Ti₂Ru₃Bi₂ (R3m) was studied in MACE-MPA-0 (machine-learned potential), where its elastic tensor component C44 equals 52.89 GPa, its highest Gamma-point phonon wavenumber of the calculated cell equals 217.3 cm^-1, its Poisson's ratio ν_H in the Hill approximation equals 0.359, its longitudinal wave velocity of the polycrystalline aggregate equals 4.776 km/s, its transverse elastic wave velocity in the polycrystal equals 2.240 km/s and its Debye temperature from elastic wave velocities equals 287.0 K. Sc2HfZrN4 (P4/mmm) (2 + 2 superlattice) was studied in r²SCAN-L, where its density of states within about 0.4 eV of the Fermi energy equals 0.224 states/eV per atom. Ta₃Ti₃Ge₂ (R32) (periodic 1/1 multilayer) was studied in GGA-PBEsol, where its volume per atom equals 16.1 Å³ per atom. Ba₂HFI₂ (P4̄m2) (periodic 1/1 multilayer) was studied in GGA-PBEsol, where its volume per atom equals 27.5 Å³ per atom. Ta2W (P4/mmm) was studied in GGA-PBEsol, where its volume per atom equals 16.9 Å³ per atom. LaAgIn₃ (I4mm) was studied in GGA-PBEsol, where its density of states within about 0.4 eV of the Fermi energy equals 0.336 states/eV per atom, its G_VRH equals 27.25 GPa, its Hill-averaged Young's modulus equals 72.11 GPa, its elastic tensor component C11 equals 88.27 GPa, its elastic tensor component C12 equals 53.03 GPa and its elastic tensor component C13 equals 56.97 GPa. Within rev-vdW-DF2, TiZrSSe3 (Pm) is found to have an optical reflectivity at a wavelength of 589 nm of 38.13 %, a refractive index n (λ = 589 nm) of 2.302, an imaginary part of the refractive index at 589 nm of 1.995, a refractive index n (λ = 193 nm) of 1.369 and an imaginary part of the refractive index at 193 nm of 1.647. Within HSE, VPdPt (Pmmm) (1 + 1 superlattice) is found to have a compression modulus of 248 GPa. CoNiSi₂ (Pmm2) (periodic 1/1 multilayer) was studied in r²SCAN, where its density of states within about 0.4 eV of the Fermi energy equals 0.287 states/eV per atom, its spin polarisation near the Fermi level equals -27.45 % and its largest single-site spin moment (m_max) equals 0.524 μ_B. Ir₂SiGeP₂ (Pm) (periodic 1/1 multilayer) was studied in WC, where its theoretical bandgap energy equals 0.00 eV. Within PBEsol+SOC, CsGdSeS (P2/m) (periodic 1/1 multilayer) is found to have a directional harmonic mean hole mass ⟨1/m_h*⟩⁻¹ of 0.415 m₀, a largest single-site spin moment (m_max) of 6.734 μ_B and a maximum on-site orbital magnetic moment (absolute value) of 0.035 μ_B. Within r²SCAN, ruthenium monocarbide (P6̄m2) is found to have a volume per atom of 9.8 Å³ per atom. MnSnNi6 (P4/mmm) (1 + 1 superlattice) was studied in r²SCAN+rVV10 (remark: doubtful), where its E_f equals -0.17 eV per atom. Pt₂Ge₂TeSe (P2₁) (periodic 2/2 multilayer) was studied in DFT-LDA (remark: doubtful: it includes the strain energy of another functional's geometry), where its E_f equals -0.50 eV per atom. CsRbZn₂SbP (P3m1) (periodic 1/1 multilayer) was studied in r²SCAN, where its E_f equals -0.46 eV per atom. Mo₂NiPt (Pmm2) (periodic 1/1 multilayer) was studied in TM, where its density of states within about 0.4 eV of the Fermi energy equals 0.758 states/eV per atom.